compound; space group; system; theory; result
NaCl-type CsH(1 1 0) slab; -; terminated by half a plane of CsH over CsH; r2SCAN+rVV10; "out-of-plane displacement of outer cesium atoms (positive away from the slab centre) -0.07 Å; out-of-plane displacement of outer hydrogen atoms (positive away from the slab centre) -0.16 Å"
Sr2Ti6O13; C2/m; (20-1) surface, ending in O over O and Sr; r2SCAN+U; out-of-plane displacement of outer oxygen atoms (positive away from the slab centre) -0.02 Å
MnPtAl(0001) slab; No. 194; terminated by half a plane of Mn over PtAl; r2SCAN; out-of-plane displacement of outer manganese atoms (positive away from the slab centre) -0.22 Å
Sc2Al(0001) slab; No. 194; terminated by half a plane of Sc over ScAl; r2SCAN; out-of-plane displacement of outer scandium atoms (positive away from the slab centre) -0.13 Å
CaAg2(0 0 1) slab; No. 74; terminated by 2 Ag over Ca; r2SCAN; out-of-plane displacement of outer silver atoms (positive away from the slab centre) -0.02 Å
Ag4TeS5; I4/m; (110) surface, ending in Ag over S, S, Ag and TeS; r2SCAN; out-of-plane displacement of outer silver atoms (positive away from the slab centre) -0.17 Å
V2Al5Ge5(0 1 0) slab; No. 63; terminated by Al over Ge and 2 Al; r2SCAN; out-of-plane displacement of outer aluminum atoms (positive away from the slab centre) -0.13 Å
TbMgSn; I4/mmm; (001) surface, ending in Tb over Sn; r2SCAN; out-of-plane displacement of outer terbium atoms (positive away from the slab centre) -0.11 Å
Y2Ni2Au(1 1 0) slab; No. 65; terminated by Y over Ni; r2SCAN; out-of-plane displacement of outer yttrium atoms (positive away from the slab centre) -0.21 Å
Ti3VN4; Cmmm; (201) surface, ending in Ti3VN4 over Ti3VN4; r2SCAN; "out-of-plane displacement of outer nitrogen atoms (positive away from the slab centre) 0.05 Å; out-of-plane displacement of outer titanium atoms (positive away from the slab centre) -0.11 Å; out-of-plane displacement of outer vanadium atoms (positive away from the slab centre) -0.13 Å"
YAu(1 1 0) slab; No. 63; terminated by Y over Au; r2SCAN; out-of-plane displacement of outer yttrium atoms (positive away from the slab centre) -0.24 Å
NiAs-type PtSb(10-11) slab; No. 194; terminated by half a plane of Pt over Sb; r2SCAN; out-of-plane displacement of outer platinum atoms (positive away from the slab centre) -1.55 Å